Computed values

| crystal | system | functional | remark | result |
|---|---|---|---|---|
| CH3C(C)C(C)CH3* dissociation to CH3C(C)C(C)CH2* + H* at the (10-11) surface of ruthenium | - | optB88-vdW//rev-vdW-DF2 | not checked against measurements | reaction energy (each species adsorbed separately) 0.19 eV |
| the reaction CHCC* → CH* + C2* on Mo(110) | - | r²SCAN+rVV10//rev-vdW-DF2 | not checked against measurements | reaction energy (each species adsorbed separately) -0.97 eV |
| amorphous SiO2 with 4.1 OH/nm² | reaction [C4H9O3P]H* + Hf(MeCp)2Me(OMe) → [C4H9O3P]Hf(MeCp)2(OMe)* + CH4 (Hf(MeCp)2Me(OMe) = methoxo(methyl)bis(methylcyclopentadienyl)hafnium) at a full inhibitor layer of butylphosphonic acid (bound by BuPO3H2 + OH* → PC4H10O3* + H2O; 3.4 per nm²), less one molecule per cell,, simulation cell cross-section 1.45 nm² | HSE06-D3(BJ)//r²SCAN+rVV10 | not checked against measurements; one patch of a glass that a learned potential made; the slab has a lower form | reaction energy (from the separated reactants to the adsorbed products) -2.22 eV; reaction energy (from the separated reactants to the separated products) -2.02 eV |
| amorphous Si3N4 with 4.3 NH2 and 4.3 NH per nm² | reaction N-H* + EtI → N-C2H5* + HI (EtI = iodoethane), 1.16 nm² cell | r²SCAN+rVV10 | not checked against measurements; its edge-sharing tetrahedra may be unusually reactive; one patch of a glass that a learned potential made; the slab has a lower form | reaction energy (from the separated reactants to the separated products) 0.26 eV |
| the reaction Al(CH3)I2* → AlI2* + CH3* on Al-terminated θ-CuAl2(001) | - | RPBE//rev-vdW-DF2 | this method puts whole depositions too far uphill | reaction energy (each species adsorbed separately) 0.15 eV |
| amorphous Al2O3 with 7.2 OH per nm² | reaction CH3S* + H* → MeSH at a full inhibitor layer of methanethiol (bound by MeSH + OH* → CH3S* + H2O; 4.5 per nm²), 1.11 nm² cell | rev-vdW-DF2//r²SCAN+rVV10 | r2SCAN+rVV10 missed its lab check on layers' densities and losses; one patch of a glass that a learned potential made; the slab has a lower form | reaction energy (to the adsorbed products) 0.80 eV; reaction energy (to the separated products) 1.85 eV; desorption energy of the gaseous product 1.04 eV |
| elementary step *Al(CH3CH(CH2)CH3)(Me-amd) → *Al(CH3CH(CH2)CH3) + *Me-amd on the Al/Rh termination of RhAl(110) | Me-amd: N,N'-dimethylacetamidinate | RPBE//rev-vdW-DF2 | this method puts whole depositions too far uphill | reaction energy (each species adsorbed separately) 0.07 eV |
| the reaction Al(hfac)* → Al* + hfac* on Rh(111) | hfac: hexafluoroacetylacetonate | RPBE//rev-vdW-DF2 | this method puts whole depositions too far uphill | reaction energy (each species adsorbed separately) 1.32 eV |
| scission of surface-bound CH3CH into surface-bound CH3 and CH on Pt(111) | - | rev-vdW-DF2 | not checked against measurements | reaction energy (each species adsorbed separately) -0.38 eV |
| reaction IrCp(CO)2* → Ir(CO)2* + (Cp)* on Ir(211) | - | optB88-vdW//rev-vdW-DF2 | this method puts whole depositions too far uphill; a pose with a barely broken bond is lower | reaction energy (each species adsorbed separately) -0.79 eV |
| clean W(110) | reaction [S]* + Mo(NtBu)2(NMe2)2 → NMe2* + [S]Mo(NtBu)2(NMe2)* (Mo(NtBu)2(NMe2)2 = bis(tert-butylimido)bis(dimethylamido)molybdenum) at a full inhibitor layer of butanethiol (bound by BuSH → C4H9* + S* + ½ H2; 2.7 per nm²), simulation cell cross-section 1.48 nm² | rev-vdW-DF2//r²SCAN+rVV10 | not checked against measurements | reaction energy (from the separated reactants to the adsorbed products) 0.63 eV |